DFT results

crystal  space group  case  theory  result
W2NiCoP4  P-3m1  neutral Ni-site vacancy (V_Ni), 32-atom cell  DFT (LDA)  electronic density of states near the Fermi level (within about 0.4 eV) 0.367 states/eV per atom
YZrN2  P4/mmm  -  DFT (LDA)  electronic density of states near the Fermi level (within about 0.4 eV) 0.238 states/eV per atom
InPt3La2Si4  C222  -  SOGGA  electronic density of states near the Fermi level (within about 0.4 eV) 0.307 states/eV per atom
Ta2VW3  P4/mmm  -  DFT-PBEsol  electronic density of states near the Fermi level (within about 0.4 eV) 0.768 states/eV per atom
GaAl4B7P12  P3m1  middle pair  DFT-PBEsol  electronic density of states near the Fermi level (within about 0.4 eV) 0.054 states/eV per atom
La2Mg6Si3  P31m  neutral antisite Si on the Mg sublattice (Si_Mg) (7-fold site), 66-atom cell  DFT-HSE06  electronic density of states near the Fermi level (within about 0.4 eV) 0.190 states/eV per atom
IrV11  C2/m  -  optB88-vdW  electronic density of states near the Fermi level (within about 0.4 eV) 1.266 states/eV per atom
Ni2Co2RuSi10  I4/mmm  Si-site Sn (Sn_Si) (next to 2 Co, 2 Ni and 6 Si), 10% Sn  rVV10  electronic density of states near the Fermi level (within about 0.4 eV) 0.322 states/eV per atom
Sr2NiGe2  C2/m  neutral Ni vacancy, 30-atom cell  SOGGA11  electronic density of states near the Fermi level (within about 0.4 eV) 0.585 states/eV per atom
SnCsSb  C2/m  neutral Sb-site vacancy (V_Sb), 36-atom cell  r2SCAN+SOC  electronic density of states near the Fermi level (within about 0.4 eV) 0.186 states/eV per atom
EuKSiS4  P2_1/m  neutral S-site vacancy (V_S) (site 1 of 3), 28-atom cell  optPBE-vdW  electronic density of states near the Fermi level (within about 0.4 eV) 1.141 states/eV per atom; spin polarisation near the Fermi level 96.07 %; total spin magnetic moment of the cell 26 Bohr magnetons; largest atomic spin magnetic moment 6.409 Bohr magnetons
Sc4As3Se  Cmmm  neutral As-site vacancy (V_As) (site 2 of 2), 32-atom cell  HSE12  electronic density of states near the Fermi level (within about 0.4 eV) 0.241 states/eV per atom